First-principles data

According to PBEsol, Au3CuSb2Sn2 (No. 10) (1/1 SL) has a DOS within ~0.4 eV of E_F of 0.393 states/eV per atom.
At the PBEsol level, AgAs2Ba2Co (No. 25) shows a DOS within ~0.4 eV of E_F of 0.685 states/eV per atom, a spin polarisation of the electronic states near the Fermi level of -51.80 % and a largest atomic spin magnetic moment of 1.069 Bohr magnetons.
According to WC, Ti2TaNbRu4 (P4/mmm) (remark: doubtful) has a DOS within ~0.4 eV of E_F of 0.836 states/eV per atom.
According to r²SCAN, GeSiSn (No. 51) (1/1 SL) has a DOS within ~0.4 eV of E_F of 0.086 states/eV per atom.
At the PBE level, CoFe2Ni (No. 187) shows a DOS within ~0.4 eV of E_F of 1.230 states/eV per atom, a spin polarisation of the electronic states near the Fermi level of -47.92 % and a largest atomic spin magnetic moment of 2.466 Bohr magnetons.
At the PW91 level, AlCo2W (No. 123) shows a DOS within ~0.4 eV of E_F of 1.046 states/eV per atom.
According to PBEsol, B2FeMn (No. 31) has a DOS within ~0.4 eV of E_F of 0.594 states/eV per atom, a spin polarisation of the electronic states near the Fermi level of -40.02 % and a largest atomic spin magnetic moment of 1.776 Bohr magnetons.
At the r²SCAN level, AlNiRuTi (No. 99) shows a DOS within ~0.4 eV of E_F of 0.409 states/eV per atom.
At the WC level, AgCuIn5Sn (No. 99) (1/1 SL) shows a DOS within ~0.4 eV of E_F of 0.394 states/eV per atom.
At the LDA level, Mn3Fe3SnGe (P-6m2) (1 + 1 superlattice) shows a DOS within ~0.4 eV of E_F of 1.056 states/eV per atom, a spin polarisation of the electronic states near the Fermi level of 10.33 % and a largest atomic spin magnetic moment of 1.747 Bohr magnetons.
According to LDA, O6RuSn2Zr (No. 160) has a DOS within ~0.4 eV of E_F of 0.394 states/eV per atom, a spin polarisation of the electronic states near the Fermi level of -46.97 % and a largest atomic spin magnetic moment of 1.268 Bohr magnetons.
At the revPBE level, ordered Zr0.5Ti0.5 (No. 164) (4/4 SL) shows a DOS within ~0.4 eV of E_F of 1.285 states/eV per atom.
According to PBEsol, NbP2Re (No. 25) has a DOS within ~0.4 eV of E_F of 0.484 states/eV per atom.
At the PBEsol level, BiFeO3 (R3c) (remark: not the ground state) shows a DOS within ~0.4 eV of E_F of 0.602 states/eV per atom, a spin polarisation of the electronic states near the Fermi level of -57.79 % and a largest atomic spin magnetic moment of 2.794 Bohr magnetons. In experiments on it, the ordered moment is 3.8 μB (for Fe, approximate).
According to LDA, Ti4P2IBr (P-6m2) (2 + 2 superlattice) has a DOS within ~0.4 eV of E_F of 0.651 states/eV per atom.
According to PBEsol, CN2Nb2Ta2 (No. 119) (1/1 SL) has a DOS within ~0.4 eV of E_F of 0.436 states/eV per atom.
According to LDA, CdNiS2 (No. 156) (remark: doubtful: it relaxed to a cell whose proportions differ from the given one's by over 8%) has a DOS within ~0.4 eV of E_F of 0.805 states/eV per atom and a largest atomic spin magnetic moment of 0.000 Bohr magnetons.
According to PBE, SnMoNi6 (P21/m) (2 + 2 superlattice) has a DOS within ~0.4 eV of E_F of 0.800 states/eV per atom.
At the PBE level, Al2Ge2Y (No. 164) shows a DOS within ~0.4 eV of E_F of 0.299 states/eV per atom.
According to LAK, Pd4SnPbGe2 (P21) (2 + 2 superlattice) has a DOS within ~0.4 eV of E_F of 0.282 states/eV per atom.
At the PBEsol level, BiGa2Sb (No. 160) shows a DOS within ~0.4 eV of E_F of 0.078 states/eV per atom.
At the PBEsol level, H-phase AlCTi2 shows a DOS within ~0.4 eV of E_F of 0.394 states/eV per atom.
According to vdW-DF-C09, LaCoNiGe2 (P4/nmm) (1 + 1 superlattice) has a DOS within ~0.4 eV of E_F of 0.841 states/eV per atom, a spin polarisation of the electronic states near the Fermi level of 3.38 % and a largest atomic spin magnetic moment of 0.471 Bohr magnetons.
At the rSCAN level, Ta2NbCN2 (Amm2) shows a DOS within ~0.4 eV of E_F of 0.233 states/eV per atom.